Simulation summary

| crystal | case | functional | remark | infrared intensity (per cell, field normal to the surface) [km/mol] |
|---|---|---|---|---|
| hydroxylated (101) face of α-cristobalite SiO2 with 4.9 OH nm⁻² present as single silanols | band of the bend of OH bonded to Hf and Si (one mode per cell) at the reacting site before the step O-HfCl3* + N2H4 → O-HfCl2(NHNH2)* + HCl (earlier: HfCl4 binds at O-H and loses Cl as HCl), 1.6 nm² cell | DFT (PBEsol) | not checked against measurements | 110 |
| Si(001)-2×1 surface without adsorbates | band of the Si-H stretch of SiH bonded to three Si (one mode per cell) at the reacting site after the step H2O(g) → OH* + H* (at the two atoms of one dimer (bare Si and bare Si)), 2.4 nm² cell | rev-vdW-DF2 | not checked against measurements; the product may have lower forms | 16 |
| β-Si3N4(0001) with 6.0 NH2 and 6.0 NH per nm² | band of the symmetric N-H stretch of weakly hydrogen-bonded NH2 bonded to Si (one mode per cell) at the reacting site after the step N-MoCl4* + NH3 → N-MoCl3(NH2)* + HCl (earlier: MoCl5 binds at N-H and loses Cl as HCl; one surface proton had also moved), 1.5 nm² cell | rev-vdW-DF2 | not checked against measurements; the product may have lower forms | 5.7 |